First-principles data

| Formula | Case | Functional | Remark | Result |
|---|---|---|---|---|
| non-crystalline SiC hydrogenated to 42 at.% H (cell formula Si$_{40}$C$_{44}$H$_{60}$) | reaction Si-C + H2 → Si-H + H-C of one molecule with one Si-C bond, at one 1.88 Å bond picked as typical, with the attacked Si bonded to 1 H and 3 C, and the leaving C to 2 H and 2 Si at angles of 108°, 111° and 112° to the bond, at the transition state | r²SCAN+rVV10 | the glass is a bond-switching model; other bonds change too | ν$_{imag}$ (rest of the glass frozen) 901 1/cm; interatomic distance from the attacked Si center to the leaving-group C 2.28 Å; Si···H separation of the attacked centre and the guest molecule's attacking atom 1.67 Å; H(attacking)–H(transferred) distance 1.20 Å; internuclear distance r from the migrating H to the leaving-group C 1.28 Å |
| OSG (SiCOH) with one methyl group per Si atom (modeled as Si$_{22}$C$_{22}$O$_{33}$H$_{66}$) | reaction Si-O + H2O → Si-OH + H-O of one molecule with one Si-O bond, transition state for one representative 1.63 Å bond, attacked Si coordinated to 3 O and 1 C, leaving O coordinated to 2 Si at 130° to that bond | r²SCAN+rVV10 | the glass is a bond-switching model | ν$_{imag}$ (rest of the glass frozen) 768 1/cm; interatomic distance from the attacked Si center to the leaving-group O 1.95 Å; Si–O_mol distance at the attacked Si 1.81 Å; distance d(O–H) between the molecule's O and the H being transferred 1.13 Å; internuclear distance r from the migrating H to the leaving-group O 1.28 Å |
| a-Si:H with 10 at.% H (H$_{12}$Si$_{108}$ model) | reaction Si-Si + HF → Si-F + H-Si of one molecule with one Si-Si bond, at one 2.37 Å bond picked as typical, with the attacked Si bonded to 4 Si, and the leaving Si to 4 Si at angles of 90°, 96° and 116° to the bond, at the transition state | r²SCAN+rVV10 | a learned potential made the glass; the highest of 2 saddles | ν$_{imag}$ (rest of the glass frozen) 1000 1/cm; distance between the attacked and leaving Si atoms 2.58 Å; Si–F_mol distance at the attacked Si 2.79 Å; distance d(F–H) between the molecule's F and the H being transferred 1.37 Å; internuclear distance r from the migrating H to the leaving-group Si 1.82 Å |
| hydrogenated amorphous silicon carbonitride (a-SiCN:H, 39 at.% H, Si$_{36}$N$_{22}$C$_{28}$H$_{54}$ cell) | reaction Si-CH3 + HF → Si-F + CH4 of one molecule with one Si-CH3 bond, transition structure for one typical scissile bond (originally 1.87 Å), attack at Si bearing 2 N and 2 C, leaving-group C attached to 3 H and 1 Si at 107°, 111° and 115° to the intact bond | r²SCAN+rVV10 | the glass is a bond-switching model | ν$_{imag}$ (rest of the glass frozen) 692 1/cm; interatomic distance from the attacked Si center to the leaving-group C 2.18 Å; Si–F_mol distance at the attacked Si 2.17 Å; distance d(F–H) between the molecule's F and the H being transferred 1.22 Å; internuclear distance r from the migrating H to the leaving-group C 1.30 Å |